First-principles data

Q: What does PBEsol on r2SCAN geometries give for vacancy-assisted Zn migration in Ti5Si3 in P63/mcm, no. 193 (substitutional on the Ti site, paired with V_Ti) (remark: the same calculation in r2SCAN missed its lab check)?
A: The diffusion activation energy at constant vacancy concentration is 2.31 eV.

Q: What does r²SCAN give for an O atom (bonded to 2 In and 1 Ga; 2.69 Å from the defect) at an O vacancy holding one H (charge -1; as H on metal; the missing O was bonded to 2 In and 1 Ga; nearest metals Ga at 1.6 Å, In at 2.3 Å, Ga at 3.3 Å, In at 3.6 Å and In at 3.7 Å) in low-density non-crystalline InGaZnO4 (mass density 4.75 g/cm³) (remark: such values missed their lab check; a learned potential made the glass; metals trap two of the electrons, and in HSE06 such forms are almost never as stable as charge +1)?
A: The ¹⁷O NMR quadrupolar coupling parameter C_Q is 5.58 MHz and the quadrupolar asymmetry is 0.49.

Task: estimate the PBE0-D3(BJ) result for gaseous HfCp(NMe2)3.
Answer: total dipole moment 0.19 D, HOMO eigenvalue -5.57 eV, calculated HOMO–LUMO gap 5.29 eV, ZPE correction to the electronic energy 862.3 kJ/mol, S⦵(298 K) 610 J/(mol K) and harmonic ν̃ of the most intense IR band 2964 1/cm

Task: estimate the r²SCAN result for the Sn–B complex (Sn(Si)–B(Si)) in alpha-quartz SiO2 (charge -1, atom: O with 1 B at 1.48 Å and 1 Sn at 1.89 Å, 1.5 Å from the defect).
Answer: ground-state partial charge on oxygen from Bader analysis -1.34 e and Bader charge difference Δq of O (defective minus pristine crystal) 0.28 e

Task: estimate the HISS result for a Ga dangling bond (backed by three N) with Si in place of the Ga near the interface of SiO2 on the polar faces of Al0.25Ga0.75N (within Al0.25Ga0.75N at 0.6 Å from interface 1, formed by SiO2 and the metal-polar (0001) surface of Al0.25Ga0.75N) (remark: one site in one model; the defect moves or rebonds away from this site; the same calculation in HSE06 missed its lab check).
Answer: E(0/-2) − EV, with EV of Al0.25Ga0.75N 4.57 eV

Q: What does r2SCAN-D4/SMD//B3LYP-D4 give for the aqueous cleavage of the In-P bond of In(OH)2(H2O)-PH2 (a cluster model of InP) by OH⁻ (3 further explicit waters, etchant at 1 mol/L, hydrolysis) (remark: this method missed its lab check; includes the metal's uptake of water; the metal may hold too few waters)?
A: The Gibbs free energy of the reactant complex relative to the separated reactants at 25 °C is -42.7 kJ/mol, the Gibbs free energy of the first transition state (In-O bond formation and In-P bond cleavage) relative to the separated reactants at 25 °C is 70.7 kJ/mol, the Gibbs energy of the intermediate relative to the separated reactants (with the bond broken and no new group other than water on the metal, 25 °C) is 51.8 kJ/mol, the ΔG(separated reactants → TS2) at 25 °C (H transfer) is 48.6 kJ/mol and the G(product complex) − G(separated reactants) at 25 °C is -4.3 kJ/mol.

Task: estimate the LAK on r2SCAN geometries result for an O atom (bonded to 1 In and 4 Zn at 1.95 to 2.27 Å) in In-Zn-O in the amorphous phase (In:Zn at. ratio 1:3) (pristine, quenched model 4) (remark: such values missed their lab check; a learned potential made the glass).
Answer: ¹⁷O NMR quadrupolar coupling parameter C_Q 1.18 MHz

Task: estimate the rev-vdW-DF2 result for Al(Me-amd)Cl adsorbed on Al/Ni-terminated NiAl(110) (Me-amd: N,N'-dimethylacetamidinate).
Answer: d_C–C of the adsorbed species 1.49 Å and d_Al–Cl of the adsorbed species 2.16 Å

Q: What does B2GP-PLYP-D3(BJ)//ωB97X-D3(BJ) give for the gas-phase ion-pair formation e⁻ + SiCl(NMe2)3 → SiCl(NMe2)2⁺ + NMe2⁻ + e⁻ (remark: not checked against measurements)?
A: The reaction threshold energy from thermochemistry at 0 K is 9.44 eV.

Q: What does r2SCAN with HSE06 band edges give for B on O's site in anatase TiO2 in I41/amd (in the growth that favours it most, with chemical potentials relative to the elements of -0.57 eV for B and -3.89 eV for O) (remark: an unsure finite-size correction; not checked against measurements)?
A: The charge-state +5 formation energy (EF at the VB maximum) is -15.72 eV and the formation energy ΔEf with the Fermi level at the center of the bandgap is -6.64 eV.

Task: estimate the HSE result for interstitial H in a stack of amorphous Al2O3 between W(110) electrodes (8.7 Å from the electrode's outer plane at interface 1, in the amorphous Al2O3, 8.8×10¹³ per cm²) (remark: one site in one model; another charge is nearly as low).
Answer: charge state at the electrode Fermi level 1 e and nearest-neighbor distance of the H atom, to O 0.990 Å

Task: estimate the r2SCAN-D4/SMD//B3LYP-D4 result for the aqueous cleavage of the Si-O bond of Si(OH)2F-OSiH3 (a cluster model of SiO2) by HF with H3O⁺ (3 further explicit waters, etchant at 1 mol/L, its parts already together, associative path) (remark: this method missed its lab check; the change with temperature is unreliable).
Answer: log10(k_Eyring/s⁻¹) per bond at 80 °C with 1 mol/L pre-associated etchant 3.4

Q: What does r2SCAN+rVV10//rev-vdW-DF2 give for OSiO on Al/Co-terminated CoAl(110) (remark: the same calculation in rev-vdW-DF2 missed its lab check; the slab's lower magnetic state isn't used)?
A: The E_form (ref. H2O(g), SiH4(g), H2(g)) is -2.32 eV.

Task: estimate the r2SCAN+rVV10 with PBEsol's Born charges and ε∞ result for perovskite-phase CaTiO3 with Ca and O vacancies (1 and 1, respectively, per 8 formula units) (most favorable arrangement found, cell and ions relaxed, space group P1, pseudo-cubic axes with a ≤ b ≤ c, monodomain fixed-strain response at 0 K) (remark: this method missed its lab check; functionals give different space groups; seems to include a switch that may be irreversible; the cell is polar, so this may be a frozen ferroelectric's response; r2SCAN+rVV10 overestimates undoped CaTiO3's permittivity).
Answer: effective dielectric constant along the c axis over a ±1 MV/cm field range 146, field-induced polarization at 1 MV/cm along c (stiffer field polarity) 12.59 μC/cm², energy storage density at 1 MV/cm in the stiffer direction along the c axis 3.67 J/cm³, polarization change ΔP from 0 to 1 MV/cm along the softer of the ±c directions 13.12 μC/cm² and dielectric energy storage density at 1 MV/cm along the more polarizable of the +c and −c directions 3.84 J/cm³

Q: What does ωB97X-D3(BJ) give for gaseous Al(tBu)2⁺ (singlet, cation of: bis(tert-butyl)aluminium)?
A: The Hirshfeld atomic charge of Al is 0.81 e and the Hirshfeld charge on each tert-butyl ligand is 0.09 e.

Q: What does r2SCAN ΔSCF give for an O atom (of a hydroxyl; neighbours Zn at 1.94 Å (which has 4 O), In at 2.13 Å (4 O); H at 1.023 Å; 1.02 Å from the defect) at interstitial H (charge -1; as a hydroxyl; nearest metals Zn at 2.5 Å, Ga at 2.6 Å, Zn at 2.6 Å, Zn at 2.6 Å and In at 2.7 Å) in amorphous InGaZnO_x (In/Ga/Zn molar ratio 3/1/2) (remark: a learned potential made the glass; it may ionize in a larger cell; metals trap two of the electrons, and in HSE06 such forms are almost never as stable as charge +1; includes a lasting rearrangement of the glass; without the cell's charged background, about 0.2 eV higher per unit of positive charge)?
A: The O 1s core-level binding energy shift relative to the O average in the defect-free film is 0.42 eV.

Task: estimate the r2SCAN+rVV10 result for one Si atom on defective freestanding ML h-BN (single V_N) (at the permeation transition state, relaxed defect with two inequivalent sides, one labeled upper).
Answer: net spin magnetisation 1 μB

Q: What does r2SCAN + a Boltzmann-Landauer line model give for a polycrystalline bcc Mo interconnect line with a 0.5 nm nonconducting liner (trench twice as deep as wide, 295 K, diffuse walls, grains as long as the conductor is wide) (remark: not checked against measurements; some of the line model's inputs missed their lab checks; the comparison may favor copper; the grain boundaries' resistance may not be converged)?
A: The R_line/R_Cu (2 nm liner) in a 10 nm wide trench is 1.09, the R_line/R_Cu (2 nm liner) in a 20 nm wide trench is 1.80 and the R_line/R_Cu (2 nm liner) in a 50 nm wide trench is 2.45.

Task: estimate the r²SCAN result for an O vacancy with added N near the interface of amorphous Al2O3 on amorphous InGaZnO4 (1.6 Å into the amorphous InGaZnO4 from interface 2) (remark: one site in one model; a metastable level in HSE06; the glass itself may hold the carrier; includes a wider rearrangement of the stack; the same calculation in HSE06 missed its lab check).
Answer: +2/+1 trap level above the valence band edge of amorphous InGaZnO4 0.66 eV

Task: estimate the ωB97M-V//ωB97X-D3(BJ) result for the gas-phase reaction CH3CH2OH + Si(NH2)4 → NH3 + Si(NH2)3(OCH2CH3) (second reactant: a molecular model of an amino group; surface modeled: silicon nitride).
Answer: κ_Eckart (highest TS, 100 °C) 1.9, κ_Eckart (highest TS, 200 °C) 1.5, κ_Eckart (highest TS, 300 °C) 1.3 and κ_Eckart (highest TS, 400 °C) 1.2

Task: estimate the r2SCAN+rVV10 result for GaN (wurtzite), Be content 8.33% and Ge content 8.33% of cation sites (zero pressure, one Ga40Be4Ge4N48 SQS) (remark: not checked against measurements).
Answer: k_t² 1.2 %

Q: What does B2GP-PLYP-D3(BJ)//ωB97X-D3(BJ) give for gaseous As4 (name: tetraarsenic)?
A: The IE_v is 8.84 eV and the adiabatic ionisation energy is 8.35 eV.

Task: estimate the r2SCAN-D4//ωB97X-D3(BJ) result for the gas-phase ion-pair formation e⁻ + SnH3(SMe) → SnH2(SMe)⁺ + H⁻ + e⁻ (remark: not checked against measurements).
Answer: reaction threshold energy from thermochemistry at 0 K 9.35 eV

Q: What does PBEsol (partly with r2SCAN force constants) + T-matrix and Boltzmann transport give for a Br-for-N substitution in GaN (1E20 defects/cc, defect charge +2, free-carrier scattering off) (remark: the same calculation in r2SCAN missed its lab check on dopants that give free carriers; the defect's scattering is probably a little low)?
A: The κ_lat perpendicular to c at 300 K is 93.8 W/(m K) and the lattice thermal conductivity along the c axis at 300 K is 91.1 W/(m K).